Calculated properties

r²SCAN gives a (1 0 0) slab of Ta4N5 (space group I4/m, tetragonal) (13.6 Å film) an electron work function of 2.86 eV.

r²SCAN gives a (1 0 0) slab of Hf2CN (space group P4/nmm, tetragonal) (9.7 Å film) an electronic density of states near the Fermi level (within about 0.2 eV) of 0.368 states/eV per atom.

SevenNet-l3i5 (machine-learned potential) gives a (0 1 0) slab of Pb4SnS5 (space group C2/m, monoclinic) (4.1 Å film) a surface formation energy of 0.14 J m-2.

HSE06 predicts that a (11-20) slab of SnGe4SSe4 (space group R3m, rhombohedral) (3.9 Å film) has a calculated energy gap of 1.58 eV.

r2SCAN+rVV10 predicts that a neutral Se vacancy (site 1 of 7) in TaW3SSe7 (space group Pm) (24-atom cell, from the pure elements) has a formation energy E_f of 3.48 eV.

PBEsol predicts that Ge substituting for Sn in a sheet of SnPtO4 (25% Ge) has an ionization energy of 7.36 eV.

HSE06+D3(BJ) predicts that a 2D sheet of VPt3S2Se6 (space group Pm, monoclinic) (1 layer) has a calculated energy gap of 0.98 eV.

HSE06 gives CaAu2In2 (space group I4/mmm) (remark: doubtful: it includes the strain energy of another functional's geometry) a formation enthalpy of -0.50 eV per atom.

LDA predicts that a neutral Ti monovacancy (VTi) (site 1 of 6) in Ti6Cr2C3N5 (space group P1, triclinic) (32-atom cell, from the pure elements) (remark: doubtful: it includes the strain energy of another functional's geometry) has a formation energy E_f of 6.60 eV.

r²SCAN gives perovskite LiNiH3 a lattice constant a of 3.218 Å.

HSE06 gives a (1 0 0) slab of orthorhombic YFeO3 (8.3 Å film) (remark: doubtful: it includes the strain energy of another functional's geometry) a surface formation energy of 0.73 J m-2.

PBEsol predicts that a neutral Al monovacancy (VAl) (site 5 of 8) in Al8PAs5Sb2 (space group Cm, monoclinic) (32-atom cell, from the pure elements) (remark: doubtful) has a formation energy E_f of 2.50 eV.